Calculated properties

Calculations on MnPt2 (Immm) (on the lattice of VPt2) with PBEsol yield a lowest optical phonon at the zone centre (negative if imaginary) of 96.47 cm⁻¹.
Calculations on CGe3SnTi3 (P3m1) with HSE06 yield an energy of formation of 0.39 eV per atom.
Calculations on Ta3Nb4 (I4/mmm) (+0.75% biaxial strain in the (110) plane) with r²SCAN yield a volume of 18.1 Å³ per atom.
With MS2, we obtain for chromium mononitride (P-6m2) a density of states within about 0.2 eV of the Fermi level of 0.736 states/eV per atom and a mean Fermi velocity of 3.387 10⁵ m/s.
Calculations on Ge4Ru3W (R3) with SevenNet-l3i5 (machine-learned potential) yield an energy of formation of -0.24 eV per atom.
With r²SCAN+D3(BJ), we obtain for LiSeTeY (R3m) a volume of 25.3 Å³ per atom.
Calculations on AlKO4Si (I-4) with RS-DDH yield a calculated smallest direct gap of 8.670 eV.
With PBEsol, we obtain for CF2N2Sr2 (P-3m1) (+1% uniaxial strain along [1-100]) (remark: without LO-TO splitting) a top optical phonon of 2097 cm⁻¹.
With PET-OMAD-S (machine-learned potential), we obtain for Cu2Lu2S5SeSr2 (Cm) a volume of 20.8 Å³ per atom.
With AM05, we obtain for NbNi2Zn3 (P4/mmm) a density of states within about 0.2 eV of the Fermi level of 0.506 states/eV per atom.
Calculations on AlPdPt2 (P4/mbm) with HSE06 yield a density of states within about 0.4 eV of the Fermi level of 0.454 states/eV per atom.
With LDA, we obtain for CNRu2Ti2 (Imm2) (remark: doubtful: it includes the strain energy of another functional's geometry) an energy of formation of -0.60 eV per atom.